Calculated properties

| crystal | case | method | remark | result |
|---|---|---|---|---|
| BH* dissociation to B* and H* on the Cu(111) surface | - | RPBE//rev-vdW-DF2 | - | E_a from the adsorbed reactant 1.47 eV |
| N₂ as a molecular interstitial in a low-density model of amorphous InGaZnO₄ at 5.24 g/cm³ | avg. of sites next to voids, E_C − E_F = 0, ref. N₂(g) | r2SCAN | a learned potential made the glass; not checked against measurements; without dispersion | energy required to form the defect in charge state 0 -0.09 eV |
| alpha-aluminum(III) oxide | N at the O position next to a missing Al atom (NO–VAl), charge -1, spin 1/2, about C1 symmetry, nucleus: Al with 6 O at 1.84 to 1.96 Å, 2.72 Å from the atom with the most spin | HSE06 | - | ²⁷Al quadrupolar coupling constant 3.38 MHz; asymmetry parameter η 0.72; integrated spin magnetization in the atom's Voronoi volume 0.009 electrons; local s-channel spin population (PAW-sphere projection) 0.004 electrons; integrated p spin density inside the atomic PAW sphere 0.004 electrons; d contribution to the site's PAW-sphere spin magnetisation 0.001 electrons |
| Al(CH3)3 adsorbed on Al/Ni-terminated NiAl(110) precovered with 0.6 iPr-amd per nm² | 1.64 nm² cell, iPr-amd: N,N'-diisopropylacetamidinate | RPBE//rev-vdW-DF2 | the same calculation in rev-vdW-DF2 missed its lab check on clean surfaces | adsorption energy ΔE_ads (exothermic negative) 0.07 eV |